compound	symmetry	case	method	remark	result
Mo3CuAl4	P4/mmm, No. 123	-	PET-OMAD-S (machine-learned potential)	-	elastic constant C44 84.01 GPa; polycrystalline Poisson's ratio ν (Hill average) 0.384
ScCu2Ga3	P6/mmm, No. 191	-	DFT (r2SCAN)	-	density 6.892 g/cc; average nearest-neighbor distance ⟨dNN⟩ 2.572 Å; cell length a 5.151 Å; c 3.998 Å; Ga-site bond length averaged over the 8 nearest neighbours 2.533 Å
Bi2S2Te	C2/m	+1.5% uniaxial strain along [100], other dimensions held	rVV10	doubtful: it relaxed to a cell whose proportions differ from the given one's by over 8%; without LO-TO splitting	highest phonon wavenumber at q = 0 (without LO–TO splitting) 221 cm^-1
CaCuO2	P4/mmm	-1% uniaxial strain along [100]	DFT (r2SCAN)	-	DOS within ~0.2 eV of EF 0.171 states/eV per atom; ⟨vF⟩ 6.854 10⁵ m/s; strain energy 0.942 meV atom⁻¹; uniaxial stress σ (positive in tension) -2.622 GPa
ordered Ga0.6Al0.4As0.2Sb0.8	R3m, No. 160	-	revTPSS	doubtful: it includes the strain energy of another functional's geometry	formation energy per atom -0.11 eV atom⁻¹
TlScF6	R-3, No. 148	pressurized to 15 GPa	DFT (LDA)	doubtful: it relaxed to a cell whose proportions differ from the given one's by over 8%	calculated VBM–CBM gap 3.65 eV
CuSi	Pm-3m, No. 221	-	RPA@r2SCAN	-	formation energy per atom 0.42 eV atom⁻¹
WTaRh6	P-6m2, No. 187	-	HSE12	-	DOS within ~0.2 eV of EF 0.443 states/eV per atom